formula & symmetry & system & method & remark & result \\
\hline
Li$_{2}$PtH$_{4}$ & I4/mmm, no. 139 & - & GGA-PBE & - & direction-averaged hole mass m$_{h}$ (harmonic mean) 1.167 m_0 \\
KTlAl$_{2}$F$_{8}$ & Cmmm, no. 65 & +2% biaxial strain in the (001) plane & GGA-PBEsol & - & direction-averaged hole mass m$_{h}$ (harmonic mean) 1.394 m_0; E$_{strained}$ − E$_{unstrained}$ 3.097 meV atom⁻¹; mean biaxial stress (tension positive) 2.235 GPa \\
In$_{3}$GaAlP$_{5}$ & Cm, no. 8 & - & revPBE+D3(BJ) & - & direction-averaged hole mass m$_{h}$ (harmonic mean) 0.188 m_0 \\
Al$_{2}$BN$_{3}$ & P3m1, no. 156 & at 6 GPa & vdW-DF-cx & - & direction-averaged hole mass m$_{h}$ (harmonic mean) 0.830 m_0 \\
Mg$_{3}$Zn$_{5}$O$_{8}$ & Pm, no. 6 & -2% uniaxial strain along [001] & LDA & - & direction-averaged hole mass m$_{h}$ (harmonic mean) 0.731 m_0; E$_{strained}$ − E$_{unstrained}$ 1.717 meV atom⁻¹; uniaxial stress (+ tensile, − compressive) -2.252 GPa \\
Y$_{2}$GeSiO$_{7}$ & Cm, no. 8 & - & r²SCAN & doubtful & direction-averaged hole mass m$_{h}$ (harmonic mean) 2.814 m_0 \\
hexagonal La2O3 & P-3m1 & +1.5% biaxial strain in the (10-10) plane, other dimensions held & r2SCAN+D4 & doubtful & direction-averaged hole mass m$_{h}$ (harmonic mean) 2.051 m_0 \\
SnGeSiS$_{6}$ & Cc, no. 9 & -1% biaxial strain in the (001) plane & GGA-PBE & doubtful & direction-averaged hole mass m$_{h}$ (harmonic mean) 1.367 m_0 \\